PBE0-D3(BJ)//ωB97X-D3(BJ) gives the gas-phase dissociative ionization e⁻ + TiCl4(OMe2) → TiCl4⁺ + Me2O + 2 e⁻ (remark: not checked against measurements) a reaction threshold energy from thermochemistry at 0 K of 11.51 eV. r²SCAN+rVV10 predicts that the reaction Si-O + CH3OH → Si-OCH3 + H-O of one molecule with one Si-O bond in carbon-doped oxide (SiCOH) with two CH3 for every three Si (amorphous Si27C18O45H54 model) (after reaction at a typical 1.62 Å bond between the Si under attack (4 O neighbors) and the leaving O (2 Si neighbors, bond angle 139°)) (remark: the glass is a bond-switching model) has a separation between the Si under attack and the departing O of 3.59 Å, a Si–O_mol distance at the attacked Si of 1.63 Å, a distance between the O of the molecule and the transferred H of 1.72 Å and an interatomic distance between the departing O and the migrating H of 0.98 Å.